Computed values

SrCu2GeSe4 in Ama2, orthorhombic; r2SCAN+rVV10; rigidity modulus 26 GPa; elastic modulus 67 GPa
WMoO6 in P21; r2SCAN+U; rigidity modulus 47 GPa; elastic modulus 102 GPa
Y3Sc2Sn3 in P63/mcm; DFT-r2SCAN; rigidity modulus 52 GPa; elastic modulus 124 GPa
ordered Ba0.1Ca0.9Ir2 in P-3m1, trigonal; DFT-r2SCAN; rigidity modulus 73 GPa; elastic modulus 193 GPa
rhombohedral molybdenum diboride; DFT-r2SCAN; rigidity modulus 237 GPa; elastic modulus 567 GPa [experiment: MoB2 (phase not stated): Young's modulus 569 GPa]
Ir3O7 in P42/mnm, tetragonal; DFT-r2SCAN; rigidity modulus 83 GPa; elastic modulus 222 GPa
Ga4GeBiAs2 in Pmm2, orthorhombic; DFT-r2SCAN; rigidity modulus 25 GPa; elastic modulus 65 GPa
AgAl3AsPS2 in Pmc21; DFT-r2SCAN; rigidity modulus 29 GPa; elastic modulus 77 GPa
RaHfN2 in P4/nmm; r2SCAN+rVV10; rigidity modulus 42 GPa; elastic modulus 112 GPa
Na3LiAl4Te8 in P-4; DFT-r2SCAN; rigidity modulus 9 GPa; elastic modulus 23 GPa
LiIrIn2 in Fm-3m; DFT-PBEsol; rigidity modulus 43 GPa; elastic modulus 115 GPa
K2(NO2)(NO3) in Pmn21, orthorhombic; DFT-r2SCAN; rigidity modulus 6 GPa; elastic modulus 16 GPa
Ba6BiAl(BO3)6 in P-3m1; r2SCAN+rVV10; rigidity modulus 39 GPa; elastic modulus 104 GPa
AgAlI3Br in Pnma, orthorhombic; r2SCAN+rVV10; rigidity modulus 4 GPa; elastic modulus 11 GPa
MnCo3NiAl5 in R3m; DFT-r2SCAN; rigidity modulus 93 GPa; elastic modulus 234 GPa
MnFeSi2Te2 in C2/m; DFT-r2SCAN; rigidity modulus 49 GPa; elastic modulus 123 GPa
RuPt in R-3m, rhombohedral; DFT-r2SCAN; rigidity modulus 128 GPa; elastic modulus 334 GPa
Sc4GeSe3 in Pnnm, orthorhombic; DFT-r2SCAN; rigidity modulus 55 GPa; elastic modulus 136 GPa
ordered Mg0.5Cd0.5S in I-42d, tetragonal; DFT-r2SCAN; rigidity modulus 19 GPa; elastic modulus 52 GPa
In2GeTe in P-4m2, tetragonal; DFT-PBEsol; rigidity modulus 20 GPa; elastic modulus 51 GPa
CO2 (carbon dioxide) in I-42d, tetragonal; r2SCAN+rVV10; rigidity modulus 139 GPa; elastic modulus 325 GPa [experiment: CO2 (solid, Pa-3): Young's modulus 13.12 GPa (80 K)]
LuHf2ZrN5 in Cmc21, orthorhombic; DFT-r2SCAN; rigidity modulus 124 GPa; elastic modulus 313 GPa
Mn2RuAg in I4/mmm, tetragonal; DFT-r2SCAN; rigidity modulus 67 GPa; elastic modulus 173 GPa
Mo36N19 in Cm, monoclinic; DFT-r2SCAN; rigidity modulus 145 GPa; elastic modulus 378 GPa
Ta3Ru8Al3Sn2 in Pm-3m; r2SCAN+rVV10; rigidity modulus 138 GPa; elastic modulus 349 GPa
Nb2Be17 in P63/mmc; DFT-r2SCAN; rigidity modulus 155 GPa; elastic modulus 342 GPa [experiment: Nb2Be17 (hR19, R-3m): Young's modulus 320 GPa; Nb2Be17 (hR19, R-3m): shear modulus 143 GPa]
LiCuZnTe2 in R3m, rhombohedral; DFT-r2SCAN; rigidity modulus 26 GPa; elastic modulus 67 GPa
α-samarium(III) sulfide; DFT-r2SCAN; rigidity modulus 40 GPa; elastic modulus 104 GPa
Li2TiTaAl4 in P4/mmm, tetragonal; DFT-r2SCAN; rigidity modulus 70 GPa; elastic modulus 164 GPa
TaNbBC in Cmcm; DFT-PBEsol; rigidity modulus 176 GPa; elastic modulus 440 GPa
SrCdGe in Pnma, orthorhombic; r2SCAN+rVV10; rigidity modulus 32 GPa; elastic modulus 80 GPa
KIr4Al3Sn in P4/nmm, tetragonal; r2SCAN+rVV10; rigidity modulus 46 GPa; elastic modulus 112 GPa